Simulation summary

| crystal | symmetry | observed | functional | remark | E_form [eV/atom] |
|---|---|---|---|---|---|
| Ag4PdCu3 | C2/m | - | DFT (PBEsol) | - | 0.06 |
| Zr4Ni4LiAg | P4/mnc | - | DFT (r2SCAN) | - | -0.32 |
| Cu2FeAl | Fm-3m | - | TM | not the ground state | -0.02 |
| RbKNaAuF6 | F-43m | - | SevenNet-0 (machine-learned potential) | - | -2.08 |
| infinite-layer LaNiO2 | - | - | hybrid DFT (HSE06) | doubtful | -2.44 |
| Sc3PtNi2 | P4/mmm | - | DFT (PBEsol) | - | -0.74 |
| BaLa5O8 | I-4 | - | DFT (PBEsol) | - | -3.13 |
| grumiplucite (HgBi2S4) | C2/m | - | MACE-MPA-0 (machine-learned potential) | - | -0.31 |
| ordered Cd0.25Mg0.75S0.625Te0.375 | P3m1 | - | DFT (PBEsol) | - | -0.97 |
| La6TiNbBi10 | P-31m | - | DFT (r2SCAN) | - | -0.89 |
| PdAgB2F8 | P-3m1 | - | DFT (r2SCAN) | - | -2.29 |
| CaO2 | C2/c | CaO2 (tetragonal, I4/mmm): formation enthalpy = -156.4 kcal/mol (298 K) | MACE-MPA-0 (machine-learned potential) | - | -2.12 |
| BaSrMgGa2Sb4 | Cm | - | SevenNet-l3i5 (machine-learned potential) | doubtful: it relaxed to a cell whose proportions differ from the given one's by over 8% | -0.58 |
| TaPd | P4/nmm | - | RPA@r²SCAN | - | -0.39 |
| ScCuSSe | C2/m | - | RPA@r²SCAN | - | -1.42 |
| ordered Be3Cd0.5Hg0.5Te4 | F-43m | - | MACE-MPA-0 (machine-learned potential) | - | -0.31 |
| YOs2GeP | I4mm | - | hybrid DFT (HSE06) | - | -0.77 |
| LiZn2AlO4 | I-42m | - | DFT (r2SCAN) | - | -2.32 |
| PdCu4 | Immm | - | hybrid DFT (HSE06) | - | -0.10 |
| Ti4VGa3 | I4/mmm | - | DFT (PBEsol) | - | -0.43 |
| CsHgSbCl6 | P312 | - | DFT (r2SCAN) | - | -1.20 |
| Mg2TiAl | P4/mmm | - | MACE-MPA-0 (machine-learned potential) | - | -0.06 |
| LuNbS4 | C2/c | - | SevenNet-0 (machine-learned potential) | - | -1.23 |
| AgSb2F12 | P-1 | - | r²SCAN+D3(BJ) | - | -2.21 |